Simulation summary

Compound  Space group  System  Functional  Remark  Result
anatase-phase TiO2 (space group I41/amd) with 6.25% of the Ti atoms replaced by Sb (1.8×10²¹ cm⁻³)  -  periodic array of neutral dopants, at the undoped r2SCAN lattice, no spin-orbit coupling  TASK on r2SCAN geometries  not checked against measurements  free-electron-to-donor ratio n/ND 1
trigonal Te  P3121, No. 152  Mn in an interstitial position  HSE06 hybrid DFT  -  shortest Mn–Te bond length, q = +2 2.78 Å; shortest Mn–Te bond length, q = +1 2.66 Å
SiCl2SiCl3 adsorbed on the silicon-terminated (112) face of tetragonal WSi2 already covered with 4.8 nitrogen atoms per square nanometer  -  1.24 nm² cell  RPBE//rev-vdW-DF2  the same calculation in rev-vdW-DF2 missed its lab check on clean surfaces; the surface itself rearranges; the layer rearranges into a lower form than its reference  energy of formation from HCl(g), SiH4(g) and H2(g) -3.40 eV
bond scission in adsorbed SiF2CH3 yielding SiFCH3* + F* on the Ni/Si termination of NiSi(010) (Miller indices for b < a < c)  -  -  harmonic transition-state theory on optB88-vdW//rev-vdW-DF2  the same calculation in rev-vdW-DF2 missed its lab check on barriers  log10(k1/s⁻¹), forward step, T = 200 °C 7.9; log10(k1/s⁻¹), forward step, T = 300 °C 8.7; log10(k1/s⁻¹), forward step, T = 400 °C 9.3; log10 kb (s⁻¹ per site, unit coverages) at 300 °C 5.9
bixbyite In2O3  -  In-site Ti neighboring O-site N, charge +3, spin 1/2, on the In site with 6 O at a mean 2.19 Å, about C1 symmetry, nucleus: Ti with 5 O at 1.94 to 2.00 Å and 1 N at 1.97 Å, part of the defect, 1.97 Å from the atom with the most spin  PBEsol on HSE06 geometries  -  ∫(ρ↑ − ρ↓) dV over the atom's Voronoi cell -0.006 electrons
reaction Al(CH3)(Cp)* → Al(CH3)* + (Cp)* on Al-terminated Ni2Al3(10-11)  -  -  rev-vdW-DF2  -  aluminum-carbon distance in the activated complex (bond being broken) 3.07 Å; magnitude of the imaginary vibrational wavenumber at the saddle point, slab kept rigid 26 cm-1; ΔE_ZPE‡ for the forward reaction 0.00 eV
aqueous conversion of [Ti(C2H8O7P2)(OH)2(H2O)2]²⁺ (octahedral, singlet, ligand bound by 2 phosphoryl O, protonated at alcohol O and phosphoryl O ×4) to [Ti(C2H6O7P2)(H2O)5]²⁺ (pentagonal bipyramidal, singlet, ligand bound by 2 phosphoryl O, protonated at alcohol O and phosphoryl O ×2)  -  balanced by liquid water; ligand, in any protonation state: 1-hydroxyethane-1,1-diphosphonate  PBE0-D3(BJ)/SMD//B3LYP-D4 with no outer waters  not checked against measurements  ΔG⦵ at 25 °C 36.0 kJ mol⁻¹
AlN  -  Al-site K, net spin 0 μB at charge 0 and 1 μB at charge -1  HISS  the spin is unsure; may be a broken-symmetry spin state; such values missed their lab check  Franck–Condon shift dFC in charge state 0, from the geometry of charge state -1 0.95 eV; Huang–Rhys S of the final charge state 0 after a vertical transition at the geometry of charge state -1 20; effective mode energy in charge state 0, one-dimensional 0/-1 configuration coordinate 42 meV; Franck–Condon shift dFC in charge state -1, from the geometry of charge state 0 0.97 eV; Huang–Rhys S of the final charge state -1 after a vertical transition at the geometry of charge state 0 19; effective mode energy in charge state -1, one-dimensional 0/-1 configuration coordinate 45 meV
H-passivated Si(100)-2×1 surface made up of H–Si–Si–H dimers  -  band of the C-C stretch of CH3 bonded to C (mixed with the C-C stretch of CH bonded to two C; the higher in wavenumber of 2 such; 2 modes per cell) at the reacting site after the step Si-H* + Ir(acac)3 → Si-Ir(acac)2* + Hacac, 1.2 nm² cell  DFT (PBEsol)  the product may have lower forms  average length of the bonds undergoing the stretching vibration 1.497 Å
bromellite (BeO)  -  Pt in an interstitial position  r2SCAN with HSE06 band edges  a lower state may be missing; spin-orbit coupling matters here, and is left out; less sure for a partly filled d or f shell; the host's gap may be too narrow  ε(+1/0) − Ev 3.60 eV; Ec − ε(+1/0) 5.97 eV; ε(0/-2) − Ev 6.86 eV; Ec − ε(0/-2) 2.71 eV
4H-SiC  P63mc  vanadium (V, which isn't a vacancy) on Si's site next to interstitial H, 4H polytype, charge +1, spin 1/2, on the quasi-cubic site of Si, about C1 symmetry, nucleus: C with 4 Si at 1.85 to 1.89 Å, 3.95 Å from the atom with the most spin  HSE06 hybrid DFT  -  principal ¹³C hyperfine coupling constant of smallest magnitude 6.98 MHz; intermediate-magnitude principal value of the ¹³C hyperfine tensor 7.13 MHz; largest-magnitude principal value of the ¹³C hyperfine tensor 10.6 MHz; core-polarization correction to the ¹³C Fermi-contact hyperfine coupling -0.87 MHz
Ag  Fm-3m, No. 225  in shear on (111) along [1-10], other stresses relaxed  DFT (PBEsol)  -  true shear stress at a shear strain of 1.4% 0.32 GPa; true shear stress at a shear strain of 3.5% 0.78 GPa; true shear stress at a shear strain of 7% 1.40 GPa; true shear stress at a shear strain of 10.5% 1.75 GPa; true shear stress at a shear strain of 12.2% 1.79 GPa; true shear stress at a shear strain of 14% 1.78 GPa
cubic Y2O3  Ia-3, No. 206  Y-site Zn, charge -2, spin 1/2, on the Y site with 6 O at a mean 2.28 Å, about C1 symmetry, nucleus: Y with 6 O at 2.29 to 2.32 Å, 3.12 Å from the atom with the most spin  r2SCAN on HSE06 geometries  this charge is never the stable one; the isotropic part lacks core polarization  isotropic hyperfine constant a of yttrium-89 -23.3 MHz; axial component b of the ⁸⁹Y hyperfine tensor (where A∥ = a + 2b) -1.54 MHz
the gas-phase ligand exchange NbH3Cp2 + Al(CH3)3 → NbH3(CH3)Cp + Al(CH3)2Cp  -  -  r2SCAN-D4//ωB97X-D3(BJ)  not checked against measurements  enthalpy of reaction at 298 K 205.2 kJ mol⁻¹
amorphous In-Ga-Zn oxide (In:Ga:Zn = 2:3:1)  -  Zn atom (bonded to 4 O; 2.49 Å from the defect) at an O vacancy holding one H (charge -1; as H on metal; the missing O was bonded to 1 In, 2 Ga and 1 Zn; nearest metals Ga at 1.6 Å, Ga at 1.8 Å, Zn at 2.5 Å, In at 2.8 Å and Ga at 3.3 Å)  r2SCAN meta-GGA  such values missed their lab check; a learned potential made the glass; metals trap two of the electrons, and in HSE06 such forms are almost never as stable as charge +1  ⁶⁷Zn NMR quadrupolar coupling parameter C_Q 37.1 MHz; asymmetry parameter of the nuclear quadrupole interaction 0.17
zircon (ZrSiO4)  -  missing Si atom neighboring Si-site P, charge 0, Cs symmetry, local vibrational mode: the 2nd highest of 2  r2SCAN meta-GGA  may lie within the host's longitudinal optical band  KE(defect P)/KE(mode) 0.27; mode kinetic energy fraction on O at 1.53 Å from the defect P atom (higher value of 2 such neighbors) 0.14; fractional contribution to the mode's kinetic energy from the smaller contributor of 2 oxygen atoms 1.53 Å from the defect's phosphorus 0.14; mode kinetic energy fraction on O at 1.55 Å from the defect P atom (higher value of 2 such neighbors) 0.07; fractional contribution to the mode's kinetic energy from the smaller contributor of 2 oxygen atoms 1.55 Å from the defect's phosphorus 0.05; tilt of the defect P atom's oscillation direction away from the c-axis 3 deg